hybrid DFT (HSE06) run on wurtzite GaN in P63mc, B on Ga's site next to interstitial Be, charge +1, spin 1/2, about Cs symmetry, nucleus: Ga with 4 N at 1.93 to 2.08 Å, 2.5 Å from the atom with the most spin, mean of 2 alike (remark: this charge is never the stable one; the isotropic part lacks core polarization) finished: ⁶⁹Ga isotropic hyperfine coupling = -66.4 MHz, Ga-69 dipolar hyperfine constant A_dip (A∥ = A_iso + 2A_dip) = 9.97 MHz